CoAg3 (space group Pmm2, #25)
functional: PBEsol
average DOS within approximately ±0.2 eV of the Fermi level: 0.981 states/eV per atom
avg. Fermi velocity vF: 2.619 10⁵ m/s
spin polarization around the Fermi energy: -71.67 %
largest on-site spin moment: 1.719 μB

PbSnS3 (space group R3m, #160), (0001) plane strained biaxially by +2.4%
functional: PBE
remark: doubtful: the average over energy may be far from the value at the Fermi level itself, and can even change the other way
average DOS within approximately ±0.2 eV of the Fermi level: 0.171 states/eV per atom

HfW3Si4 (space group Pmm2, #25)
functional: r²SCAN
average DOS within approximately ±0.2 eV of the Fermi level: 0.374 states/eV per atom

ReSeTe (space group P-6m2, #187)
functional: rev-vdW-DF2
average DOS within approximately ±0.2 eV of the Fermi level: 0.973 states/eV per atom

KLaSi4 (space group Pmmm, #47), (100) plane strained biaxially by +2%
functional: RPBE+D3
average DOS within approximately ±0.2 eV of the Fermi level: 0.426 states/eV per atom

ordered VS1.5Se0.5 (space group P3m1, #156)
functional: PBEsol
average DOS within approximately ±0.2 eV of the Fermi level: 0.647 states/eV per atom
spin polarization around the Fermi energy: -19.49 %
largest on-site spin moment: 0.562 μB

ZrNbMo2N4 (space group P2/m, #10), (001) plane strained biaxially by -1.5%
functional: PBEsol
average DOS within approximately ±0.2 eV of the Fermi level: 0.306 states/eV per atom
strain energy: 9.995 meV atom⁻¹
direction-averaged in-plane stress σip (positive for tension): -10.46 GPa

Co3NiGeSi3 (space group R3, #146)
functional: PBE
average DOS within approximately ±0.2 eV of the Fermi level: 0.406 states/eV per atom

ordered W0.8Mo0.2N (space group P-6m2, #187), (0001) plane strained biaxially by +1.6%
functional: PBE
average DOS within approximately ±0.2 eV of the Fermi level: 0.552 states/eV per atom

CdSbSnCl (space group Pmmn)
functional: RPBE
average DOS within approximately ±0.2 eV of the Fermi level: 0.242 states/eV per atom

Nb6AlSb (space group Pm-3)
functional: PBE
average DOS within approximately ±0.2 eV of the Fermi level: 1.389 states/eV per atom

Nb2RuCu (space group P4/mmm, #123)
functional: revTPSS
average DOS within approximately ±0.2 eV of the Fermi level: 0.803 states/eV per atom
avg. Fermi velocity vF: 3.100 10⁵ m/s

Rh3Al4 (space group I4/mmm, #139)
functional: PBEsol
average DOS within approximately ±0.2 eV of the Fermi level: 0.382 states/eV per atom

NbAsBr (space group P3m1, #156), lattice fixed to that of NbPBr
functional: rev-vdW-DF2
average DOS within approximately ±0.2 eV of the Fermi level: 0.759 states/eV per atom

Co2Pd (space group I4/mmm, #139)
functional: r2SCAN+rVV10
average DOS within approximately ±0.2 eV of the Fermi level: 0.776 states/eV per atom
avg. Fermi velocity vF: 4.152 10⁵ m/s
spin polarization around the Fermi energy: -61.41 %
largest on-site spin moment: 1.995 μB

CoNi3Ge2Si2 (space group Pm, #6), ε_biax = -2.25% in the (001) plane, all other strains zero
functional: PBE
average DOS within approximately ±0.2 eV of the Fermi level: 0.292 states/eV per atom
strain energy: 16.33 meV atom⁻¹
direction-averaged in-plane stress σip (positive for tension): -9.478 GPa